Within r2SCAN, Ge₂BiSb₃Te₈ (Cm) (at 4 GPa) is found to have a longest Sb bond length in the first coordination shell of 3.182 Å and a relative volume change of -8.783 %.